TlAg₃Br₂Cl₆ (C2/m, #12) by r²SCAN+rVV10 → ΔEf -0.64 eV/atom
Mg₈CuAg₂ (C2/m, #12) by DFT-r2SCAN → ΔEf -0.08 eV/atom
CaAg₃Sn₃ (R-3, #148) by DFT-r2SCAN → ΔEf -0.14 eV/atom
Ca₂MgPuO₆ (P2₁/c, #14) by r²SCAN+U → ΔEf -3.05 eV/atom
YTi4Ir5 (P4/mmm) by DFT-r2SCAN → ΔEf -0.90 eV/atom
Ca₃CuSn₃ (C2/m, #12) by DFT-r2SCAN → ΔEf -0.64 eV/atom
KAgSc₂Br₈ (P2/m, #10) by r²SCAN+rVV10 → ΔEf -1.64 eV/atom
FeNiSi (Pnma, #62) by DFT-r2SCAN → ΔEf -0.35 eV/atom
Ni7As2Te (I4/mmm) by DFT-r2SCAN → ΔEf -0.11 eV/atom
palladium pyrophosphate (Pd₂P₂O₇) (C2/m, #12) by DFT-r2SCAN → ΔEf -1.59 eV/atom
La₂Cu₃ZnSn₄ (P-4m2, #115) by DFT-r2SCAN → ΔEf -0.51 eV/atom
Ca₂Ag₄Ga₅ (Immm, #71) by DFT-r2SCAN → ΔEf -0.25 eV/atom
LaY₂ (C2/m, #12) by DFT-r2SCAN → ΔEf 0.03 eV/atom
CuAu14Ga (Amm2) by DFT-r2SCAN → ΔEf -0.01 eV/atom
Ac₂FeCrO₆ (P4/mmm, #123) by r²SCAN+U → ΔEf -3.01 eV/atom
Ba₂Rh (P-3m1, #164) by r²SCAN+rVV10 → ΔEf -0.14 eV/atom